Calculated properties

crystal; case; functional; remark; result
amorphous hydrogenated silicon carbonitride (a-SiCN:H) containing 39 at.% hydrogen (Si36N22C28H54 model); reaction Si-H + HBr → Si-Br + H2 of one molecule with one Si-H bond, at one 1.47 Å bond picked as typical, with the attacked Si bonded to 1 H and 3 N, and the leaving H to 1 Si, with the molecule beside it, before it reacts; r2SCAN+rVV10; the glass is a bond-switching model; "Si–H distance (attacked atom to leaving atom) 1.47 angstrom; separation between the Si under attack and the incoming molecule's Br 5.07 angstrom; Br–H distance (Br from the molecule, H the transferred atom) 1.47 angstrom; interatomic distance from the departing H to the transferring H 4.30 angstrom"
hydrogenated amorphous silicon carbide (SiC:H) with 42% H (modelled as Si40C44H60); reaction Si-H + H2 → Si-H + H2 of one molecule with one Si-H bond, at one 1.5 Å bond picked as typical, with the attacked Si bonded to 1 H and 3 C, and the leaving H to 1 Si, with the molecule beside it, before it reacts; r2SCAN+rVV10; the glass is a bond-switching model; "Si–H distance (attacked atom to leaving atom) 1.49 angstrom; Si–H distance (attacked atom to the molecule's attacking atom) 3.38 angstrom; distance of the transferred hydrogen from the incoming molecule's attacking hydrogen 0.74 angstrom; interatomic distance from the departing H to the transferring H 1.76 angstrom"
Si44N62H26 model of a-SiN:H with 20% hydrogen content; reaction Si-H + HBr → Si-Br + H2 of one molecule with one Si-H bond, at one 1.48 Å bond picked as typical, with the attacked Si bonded to 2 H and 2 N, and the leaving H to 1 Si, with the molecule beside it, before it reacts; r2SCAN+rVV10; the glass is a bond-switching model; "Si–H distance (attacked atom to leaving atom) 1.52 angstrom; separation between the Si under attack and the incoming molecule's Br 3.13 angstrom; Br–H distance (Br from the molecule, H the transferred atom) 1.48 angstrom; interatomic distance from the departing H to the transferring H 1.27 angstrom"
a-Si:H (10% H, H12Si108 cell); reaction Si-H + H2 → Si-H + H2 of one molecule with one Si-H bond, at one 1.5 Å bond picked for a low transition state, with the attacked Si bonded to 1 H and 3 Si, and the leaving H to 1 Si, with the molecule beside it, before it reacts; r2SCAN+rVV10; a learned potential made the glass; "Si–H distance (attacked atom to leaving atom) 1.51 angstrom; Si–H distance (attacked atom to the molecule's attacking atom) 3.17 angstrom; distance of the transferred hydrogen from the incoming molecule's attacking hydrogen 0.78 angstrom; interatomic distance from the departing H to the transferring H 1.89 angstrom"